DFT results

1. CoSi (P213), free-standing 0.62 nm thick (110) film, 12 atomic layers, both faces Si-terminated and cut 0.58 Å above the next Co/Si layer, with 3.7 Cl atoms/nm² adsorbed in an ordered layer on the top face: r²SCAN (remark: not checked against measurements; magnetic here, unlike the bulk, perhaps spuriously) chlorine adsorption energy ΔE_ads per adatom (referenced to ½ Cl2, negative if favorable, without zero-point correction) -2.03 eV